First-principles data

| compound | space group | method | mixing enthalpy with respect to P-31m CaBi2O6 and P-31m CaSb2O6 [meV/atom] |
|---|---|---|---|
| CaBiSbO6 | #149 | DFT (LDA) | 3.786 |